* cubic aluminium arsenide (F-43m, No. 216), Shockley partial of 90° character, Burgers vector 1/6⟨112⟩, line along ⟨110⟩, glide plane (111), core structure: glide set, with the single-period reconstruction, dipole array with cores 20 Å apart: HSE06 on r2SCAN geometries (remark: not checked against measurements; the cell has little or no gap, so it may not be converged) total energy per unit length of dislocation line, E<sub>core</sub> + E<sub>el</sub> + E<sub>SF</sub>, Al/As core average 0.662 eV/Å
* hexagonal gallium mononitride (P6<sub>3</sub>mc, No. 186), TED, Burgers vector 1/3⟨11-20⟩, line along [0001], glide plane (1-100), core structure: 8 ring, dipole array with cores 18 Å apart: dielectric-dependent r2SCAN hybrid on r2SCAN geometries (remark: not checked against measurements) E<sub>core</sub> + E<sub>el</sub> per unit length of dislocation 2.537 eV/Å
* hexagonal indium mononitride (P6<sub>3</sub>mc, No. 186), TED, b = (1/3)⟨11-20⟩, u = [0001], gliding on (1-100), lowest-energy core of those found, periodic array of dipoles, d<sub>core</sub>–core = 19 Å: HSE06 on r2SCAN geometries (remark: not checked against measurements; a filled level lies in the conduction band, which a lone core would probably empty) E<sub>core</sub> + E<sub>el</sub> per unit length of dislocation 1.660 eV/Å
* InP (F-43m), perfect screw dislocation, Burgers vector 1/2⟨110⟩, line along ⟨110⟩, core structure: shuffle set, in the middle of a six-membered ring, dipole array with cores 20 Å apart: HSE06 on r2SCAN geometries (remark: not checked against measurements) E<sub>core</sub> + E<sub>el</sub> per unit length of dislocation 0.706 eV/Å
* ZnTe (F-43m), Frank partial of interstitial type, Burgers vector 1/3⟨111⟩, line along ⟨110⟩, fault plane (111), lowest core structure found, dipole array with cores 22 Å apart: dielectric-dependent r2SCAN hybrid on r2SCAN geometries (remark: not checked against measurements) total energy per unit length of dislocation line, E<sub>core</sub> + E<sub>el</sub> + E<sub>SF</sub>, Te/Zn core average 0.799 eV/Å